Calculated properties

r²SCAN gives Cu_Si at the coincidence-site-lattice interface between Si-terminated NiSi2(111) and N-terminated TiN(111) (most stable site, one solute atom per 0.88 nm², matched at 7:12 surface cells, rotated by 10.9°, TiN strained by -2.8% and -2.8%) (remark: an idealized interface, with no sites tried inside the TiN) a shortest Cu–Ni interatomic distance involving the solute of 2.34 Å, a shortest Cu–Si interatomic distance involving the solute of 2.36 Å, a shortest Cu–N interatomic distance involving the solute of 3.09 Å, a Cu solute charge from Bader analysis of -0.06 e and a site volume of the Cu solute from Voronoi tessellation of 13.5 Å³. DD-PBE0 on HSE06 geometries predicts that the Al–vacancy complex (Al_Y–V_O) in cubic yttrium oxide (charge -1, spin 1/2, on the Y site with 6 O at a mean 2.28 Å, about C1 symmetry, nucleus: O with 4 Y at 2.24 to 2.34 Å, 6.18 Å from the atom with the most spin) has an isotropic ¹⁷O hyperfine constant A_iso of -8.59 MHz, an A_dip(¹⁷O) (A∥ = A_iso + 2A_dip) of -1.17 MHz, a ¹⁷O quadrupole coupling constant of -0.63 MHz and an integrated spin magnetization in the atom's Voronoi volume of 0.009 electrons. LDA on r2SCAN+rVV10 geometries gives the 6-cation-layer unsupported (101) slab of anatase TiO2 (space group I41/amd) (2×1 cell, bare, doped with 2 Sm for Ti and 1 O vacancy per 39 Å² cell, dopants in the second cation layer) (remark: the same calculation in r2SCAN+rVV10 missed its lab check) a segregation energy from the film center, negative if favorable of -0.194 eV per Sm. r²SCAN predicts that polar orthorhombic (Pca21) ZrO2 with Er on 6.25% of the cation sites and compensating vacancies on 1.56% of the O sites ((111) film at 0% biaxial strain, one quasi-random Zr30Er2O63 cell, uniform polarization reversal through the tetragonal structure) (remark: not checked against measurements) has a barrier height for polarization switching of 31.5 meV per formula unit, an end-point energy difference of the switching path (final minus initial) at fixed dopant arrangement of 12.3 meV per formula unit and a P_s along c (ΔP/2) of 46.6 μC cm⁻².